DFT results

crystal  system  theory  remark  C 1s binding energy shift relative to C bonded to 3 H and one Si in gas-phase SiMe3Cl [eV]
hydroxylated (-111) face of monoclinic-phase HfO2 bearing 2.3 terminal and 2.3 bridging OH groups per square nanometer  C atom (in C3H9Si; bonded to 3 H and Si; one of 3 alike) of reacted SiMe3Cl (split into C3H9Si (on O) and Cl (on Hf)), adsorbate coverage of 0.76 per nm²  PBEsol ΔSCF on r²SCAN+rVV10 geometries  not checked against measurements; other products may be lower  -0.89